Simulation summary

Q: What does r2SCAN give for Nd3Ag4Sn4 (Immm)?
A: The K0 is 78 GPa.

Task: estimate the PBEsol result for Y8As4S3(0 0 1) surface (C2/m).
Answer: surface energy 0.8 J m-2

Task: estimate the r2SCAN result for GaZnMg(2 0 -1) surface (C2/m).
Answer: vacuum work function 3.8 eV

Q: What does HSE06 give for SrEr2O4 (Pnma)?
A: The ΔEf is -3.5 eV/atom.

Q: What does HSE06 give for ordered AgCd0.5Zn1.5GaS4 (P1)?
A: The calculated band gap is 2.7 eV.

Q: What does the study of a defect (r2SCAN+rVV10, against HSE06's band edges, with one trapped carrier's self-interaction removed) give for beryllium substituting for aluminum (Be_Al) in Al2HgTe4 (I-4)?
A: The ΔEf of the defect at midgap under optimal growth conditions for its formation is 0.25 eV.

Q: What does r2SCAN, against HSE06's band edges give for zinc substituting for gallium (Zn_Ga) in GaCdON (Pca21)?
A: The acceptor ionisation energy (EA − EV) is 0.76 eV, the classical capture barrier is 0.29 eV and the photon energy at the acceptor emission maximum is 0.59 eV.

Task: estimate the the study of adsorption in HSE06 (starting from r2SCAN's structures) result for Al2ZnRh3(01-12) surface (P-3m1).
Answer: ΔE_H* (HSE06) -0.53 eV, E_ads of CO (HSE06) -1.985 eV and HSE06 adsorption energy of H relative to that of CO 1.45 eV